DFT results

Br4F2Rb2Ta [No. 12], Cl_Br defect (site 2 of 2), 1 in 16 by r2SCAN+SOC -> density of states within about 0.4 eV of the Fermi energy 0.297 states/eV per atom
Mg3Zr2 [R-3m], Nb substituting for Zr, 1 in 14 by HISS -> density of states within about 0.4 eV of the Fermi energy 0.514 states/eV per atom
LaGaAl [P63/mmc], In substituting for Al, 1 in 8 by r2SCAN+SOC -> density of states within about 0.4 eV of the Fermi energy 0.534 states/eV per atom
CGa2Mo2 [No. 194] by HSE12 -> density of states within about 0.4 eV of the Fermi energy 0.282 states/eV per atom
Ba6BiGaSb [No. 174] by rVV10 -> density of states within about 0.4 eV of the Fermi energy 1.057 states/eV per atom
MoN4V3 [No. 187] by r²SCAN -> density of states within about 0.4 eV of the Fermi energy 0.333 states/eV per atom, ΔE_mix vs. P-6m2 MoN and P-6m2 VN -28.39 meV atom⁻¹
Cu3Au-type Ni3Sn, Ta_Sn defect, 1 in 8 by MS-B86bl -> density of states within about 0.4 eV of the Fermi energy 0.631 states/eV per atom
GaIr4La2Si3 [No. 21], Gd_La defect, 1 in 6 by HSE06 -> density of states within about 0.4 eV of the Fermi energy 0.430 states/eV per atom, spin polarization near the Fermi level -0.79 %, total spin moment per cell 7.438 Bohr magnetons, largest atomic spin magnetic moment 7.139 Bohr magnetons